Computed values

Crystal	Symmetry	Method	Calculated onset above band gap [eV]	Onset of direct absorption at 10 per μm [eV]	Direct absorption at 589 nm [per μm]	Efficiency of an ideal solar cell 0.5 μm thick by direct absorption [%]
YPuS3	Pnma	r2SCAN shifted to the HSE06 gap	0.12	1.59	6.9	28.1